{"formula": "Ba5Au3", "sg": "P63/mcm", "xc": "r2SCAN", "nearest-neighbour Ba–Au distance [Å]": 3.34}
{"formula": "ZrPd4Au3", "sg": "I4/mmm", "xc": "r2SCAN", "spectral reflectance R(λ) at 450 nm [%]": 59, "spectral reflectance R(λ) at 550 nm [%]": 62, "spectral reflectance R(λ) at 633 nm [%]": 59, "spectral reflectance R(λ) at 650 nm [%]": 59}